Calculated properties

Q: What does PBEsol ΔSCF on r2SCAN geometries give for interstitial copper adjacent to nitrogen replacing oxygen in α-quartz O2Si (space group P3_221, No. 154) (charge 0, atom: N with 2 Si at 1.66 Å and 1 Cu at 1.84 Å, part of the defect) (remark: such values missed their lab check)?
A: The core-level N 1s binding-energy shift (relative to N on O's site at charge -1) is 2.23 eV.